Calculated properties

Task: estimate the scalar-relativistic ωB97M-V result for a free pair of neutral chlorine and tantalum atoms (lowest state found, impact parameter b = 0, vs. Ecm) (remark: not checked against measurements).
Answer: turning-point distance for a collision energy of 300 eV 0.823 Å, turning-point distance for a collision energy of 1000 eV 0.586 Å and turning-point distance for a collision energy of 3000 eV 0.4155 Å

Q: What does scalar-relativistic Hartree-Fock give for an isolated pair of neutral He and Ca atoms (lowest electronic state found, head-on collision, by centre-of-mass energy) (remark: not checked against measurements)?
A: The turning-point distance for a collision energy of 1000 eV is 0.2025 Å and the turning-point distance for a collision energy of 3000 eV is 0.1027 Å.